Computed values

DFT-PBEsol predicts that VMo3N2 (C2/m) has a density of states within about 0.4 eV of the Fermi energy of 0.562 states/eV per atom.
DFT (LDA) gives Nb5TaN6 (Cm) (+1.5% (001) biaxial strain) a density of states within about 0.4 eV of the Fermi energy of 0.215 states/eV per atom.
DFT-PBEsol predicts that chromium(III) nitride (CrN) (I4/mmm) (+2.25% shear deformation between [110] and [001]) (remark: doubtful) has a density of states within about 0.4 eV of the Fermi energy of 0.630 states/eV per atom.
PBE+D3(BJ) gives VSSe (P3m1) a density of states within about 0.4 eV of the Fermi energy of 0.543 states/eV per atom, a spin polarization near the Fermi level of -17.09 % and a largest on-site spin moment of 0.724 Bohr magnetons.